First-principles data

amorphous InGaZnO4 with 6.9 OH/nm², reaction O-H* + O-Si(SiCl3)Cl2* → (O)2Si(SiCl3)Cl* + HCl (later ligand exchange; following O-H* + Si2Cl6 → O-Si(SiCl3)Cl2* + HCl; the grafted Si is bonded to one O of the surface; SiCl3 = trichlorosilyl), 1.16 nm² cell by rev-vdW-DF2//r2SCAN+rVV10 (remark: r2SCAN+rVV10 missed its lab check on barriers; may be largely strain; one patch of a glass that a learned potential made) -> ΔE‡ 0.38 eV, reverse barrier height with respect to the products in their adsorbed state 0.57 eV, overall energy barrier including desorption (largest rise from any state to a later one) 0.45 eV